{"compound": "MgNi3Si2", "space_group": "P63/mmc", "method": "r²SCAN, at 300 K with vibrations", "r2SCAN volume at 300 K including vibrational effects [Å^3/atom]": 12.43}
{"compound": "Ga2ZnZr", "space_group": "P4/mmm", "method": "r2SCAN meta-GGA", "ρ [g/cm³]": 7.44, "energy above the lowest-energy combination of other phases [meV/atom]": -12, "cohesive energy [eV atom⁻¹]": 3.74, "electronic DOS g(E_F) [per eV per atom]": 0.22}
{"compound": "millerite-type NiSe", "method": "r²SCAN+rVV10", "remark": "the magnetic order is undecided", "total magnetic moment per atom [μB/atom]": 0.00}
{"compound": "Ga2SiTe", "space_group": "I-42d", "method": "r2SCAN meta-GGA", "ρ [g/cm³]": 4.75, "energy above the lowest-energy combination of other phases [meV/atom]": 25, "cohesive energy [eV atom⁻¹]": 3.35}